DFT results

Formula & System & Method & Remark & Energy change from the bare film (per pair of charges put on the faces, taking up H2O, negative if favorable) [eV] \\
\hline
Pca2_1 HfO$_2$ (101) slab in vacuum (8 cation layers) & spontaneous polarization along c, positive termination takes up 2 OH⁻ and negative termination 2 H⁺, both per 36 Å² & one-shot HSE06 on r2SCAN+rVV10 orbitals and geometries & not checked against measurements; includes the effect of the field from its faces' net charge; the bare film is only metastable & -1.881 \\